Computed values

Q: What does PET-OMat-S (machine-learned potential) give for ZnCdS2 [Pmc21]?
A: The ΔH_mix relative to CdS (P63mc) and ZnS (P63mc) is 11.89 meV per atom.

Q: What does r2SCAN+D3(BJ)-ATM give for ZnCd3S4 [P63mc]?
A: The ΔH_mix relative to CdS (P63mc) and ZnS (P63mc) is 6.914 meV per atom.